Simulation summary

- MgCd3S2Te2 in Cm, (010) surface, 10.9 Å film: SCAN+rVV10 ionization potential 5.86 eV